| Formula | Space group | Method | Remark | Result | experiment |
|---|---|---|---|---|---|
| Mn₃Ni₂Al | P4/mmm, tetragonal | r²SCAN | the magnetic order is undecided | max. atomic moment 3.84 Bohr magnetons; μ0M 1.94 T; absolute DOS spin polarization at EF 43 %; energy advantage of parallel spin alignment over the best alternative arrangement 4 meV per magnetic atom | - |
| TiFeBe4 | Cmmm | r²SCAN | - | formation enthalpy -0.14 eV/atom | - |
| CoBrCl | Pmn2₁, orthorhombic | r²SCAN | - | average volume per atom 21.8 Å³/atom | - |
| ZrVF6 | P63/mmc | r²SCAN+U | - | net magnetization 0.00 Bohr magnetons per atom | - |
| Eu₂Ga₃Ge | P6̄m2, hexagonal | r²SCAN | - | formation enthalpy -0.67 eV/atom | - |
| SrYSi₄ | I4̄m2, tetragonal | r²SCAN | - | formation enthalpy -0.49 eV/atom | - |
| SrCaBiH | P4/nmm | r²SCAN | - | net magnetization 0.00 Bohr magnetons per atom | - |
| Ir2Pt6B | I4/mmm | PBE | - | average volume per atom 14.7 Å³/atom | - |
| YbMnB₄ | Cmmm, orthorhombic | r²SCAN | - | shear modulus of elasticity 195.3 GPa; Young's modulus (Y) 434 GPa | - |
| Bi₂Cu₇S₇ | Cm, monoclinic | r²SCAN | - | average volume per atom 18.9 Å³/atom | - |
| Ca₂CrO₄ | Pnma, orthorhombic | r²SCAN+U | - | crystal density 3.23 g/cc | - |
| RbSbTe₂ | C2/c, monoclinic | r²SCAN+rVV10 | - | net magnetization 0.00 Bohr magnetons per atom | - |
| FeRh₂Zn | Fm3̄m, cubic | r²SCAN | - | shear modulus of elasticity 91.2 GPa; Young's modulus (Y) 239 GPa | - |
| Sr₃(BO₃)P | P6₃/mmc, hexagonal | PBE | - | calculated minimum direct energy gap 2.26 eV | - |
| MgTa₂Ni₉ | R3̄m, rhombohedral | r²SCAN | - | calculated energy band gap 0.00 eV | - |
| LaMnO₃ | Imma, orthorhombic | r²SCAN | - | max. atomic moment 3.39 Bohr magnetons; μ0M 0.78 T; absolute DOS spin polarization at EF 100 %; energy advantage of parallel spin alignment over the best alternative arrangement 25 meV per magnetic atom | LaMnO3 (perovskite, Pnma): ordered moment 3.9 μB (for Mn) |